DFT results

- In2AsN (P4/mmm), under an applied pressure of 4 GPa: r2SCAN lowest zone-center optical phonon frequency (negative if imaginary) -170.3 cm-1
- InGa3AlN5 (R3m), +1.6% biaxial strain in the (0001) plane, other dimensions held: PET-OMat-S (machine-learned potential) lowest zone-center optical phonon frequency (negative if imaginary) 72.33 cm-1
- Ca3AlO (Pm-3m), +1% axial strain along [110] at fixed cross-section: HSE03 lowest zone-center optical phonon frequency (negative if imaginary) 150.2 cm-1
- Ca2N2S (C2/c), +1.6% uniaxial strain parallel to [010]: PBEsol lowest zone-center optical phonon frequency (negative if imaginary) 92.14 cm-1
- Cs3RbTe2 (P-4m2): HSE06 lowest zone-center optical phonon frequency (negative if imaginary) 36.24 cm-1
- Cs2InScS4 (P-3m1), using the Rb2InScS4 cell parameters: r2SCAN lowest zone-center optical phonon frequency (negative if imaginary) 54.53 cm-1, average high-frequency dielectric constant 5.448, long-wavelength index of refraction (isotropic average) 2.334, double refraction (n_e − n_o) -0.168
- CaPtPb2O6 (Cmmm), under an applied pressure of 7.5 GPa: r2SCAN lowest zone-center optical phonon frequency (negative if imaginary) 74.09 cm-1
- Ti2MoAu (P4/mmm): PBEsol lowest zone-center optical phonon frequency (negative if imaginary) 120.2 cm-1
- Ca2La4Sn2PN (I4/mmm): HSE06 lowest zone-center optical phonon frequency (negative if imaginary) -25.86 cm-1
- NbZr3Ga2 (Fmm2): MACE-MPA-0 (machine-learned potential) lowest zone-center optical phonon frequency (negative if imaginary) 62.33 cm-1
- Zr3S3Se2Te (P3m1), -0.8% equibiaxial strain in (0001): r2SCAN+D3(BJ) lowest zone-center optical phonon frequency (negative if imaginary) 21.88 cm-1
- Ca3AlO4F (I4/mcm), using the Sr3AlO4F cell parameters: r2SCAN lowest zone-center optical phonon frequency (negative if imaginary) -132.1 cm-1, average high-frequency dielectric constant 3.183, long-wavelength index of refraction (isotropic average) 1.784, double refraction (n_e − n_o) -0.015
- Rb2PoI6 (I4/m): PBEsol lowest zone-center optical phonon frequency (negative if imaginary) 18.96 cm-1, average high-frequency dielectric constant 5.574, long-wavelength index of refraction (isotropic average) 2.361
- Nb2RuNi (P4/mmm): HSE06 lowest zone-center optical phonon frequency (negative if imaginary) 119.3 cm-1
- ScIrNiIn (F-43m): r2SCAN lowest zone-center optical phonon frequency (negative if imaginary) 124.1 cm-1
- SrB2SiO6 (R-3): MACE-MPA-0 (machine-learned potential) lowest zone-center optical phonon frequency (negative if imaginary) 131.8 cm-1
- AsSI (P21/m), using the AsSBr cell parameters: MACE-MPA-0+D3(BJ) (machine-learned potential) lowest zone-center optical phonon frequency (negative if imaginary) 66.92 cm-1
- Li2CdI4 (P-42m): HSE06 lowest zone-center optical phonon frequency (negative if imaginary) 40.21 cm-1
- TiCu2Sb (P4/mmm): HISS lowest zone-center optical phonon frequency (negative if imaginary) 103.6 cm-1
- CaMgSe2 (R-3m): vdW-DF-C09 lowest zone-center optical phonon frequency (negative if imaginary) 120.8 cm-1
- LiClF2 (P63/mmc): PET-MAD-S 1.6 (machine-learned potential) lowest zone-center optical phonon frequency (negative if imaginary) -44.64 cm-1
- Ca5SeS3Te (Cm), on the lattice of Sr5SeS3Te: r2SCAN lowest zone-center optical phonon frequency (negative if imaginary) 49.74 cm-1, average high-frequency dielectric constant 4.695, long-wavelength index of refraction (isotropic average) 2.167
- La4SiGeS2 (I-4m2): PBEsol lowest zone-center optical phonon frequency (negative if imaginary) 80.04 cm-1
- In4AuSb5 (Imm2), using the In4GaSb5 cell parameters: PBEsol lowest zone-center optical phonon frequency (negative if imaginary) 19.32 cm-1